Computed values

Q: What does r2SCAN meta-GGA give for LaFeN3 (C2/m)?
A: The field gradient Vzz (La) is 10.2 ×10²¹ V/m², the field gradient's asymmetry (La) is 0.85, the quadrupole coupling size (La) is 50.8 MHz, the highest NQR line (La) is 10.0 MHz, the field gradient Vzz (Fe) is -9.06 ×10²¹ V/m² and the field gradient's asymmetry (Fe) is 0.75.

Task: estimate the r2SCAN meta-GGA result for FePd$_4$ (#87).
Answer: field gradient Vzz (Fe) 0.43 ×10²¹ V/m², field gradient's asymmetry (Fe) 0.00, field gradient Vzz (Pd) 2.55 ×10²¹ V/m², field gradient's asymmetry (Pd) 0.73, quadrupole coupling size (Pd) 40.7 MHz and highest NQR line (Pd) 11.3 MHz

Q: What does r2SCAN meta-GGA give for Sr$_2$Ag$_5$Al$_3$ (#72)?
A: The field gradient Vzz (Sr) is 1.73 ×10²¹ V/m², the field gradient's asymmetry (Sr) is 0.46, the quadrupole coupling size (Sr) is 12.7 MHz and the highest NQR line (Sr) is 2.09 MHz.

Q: What does r2SCAN meta-GGA give for Zr$_3$Ni$_2$AuAl$_3$ (#189)?
A: The field gradient Vzz (Zr) is 6.52 ×10²¹ V/m², the field gradient's asymmetry (Zr) is 0.96, the quadrupole coupling size (Zr) is 27.7 MHz, the highest NQR line (Zr) is 7.38 MHz, the field gradient Vzz (Ni) is 1.12 ×10²¹ V/m² and the field gradient's asymmetry (Ni) is 0.00.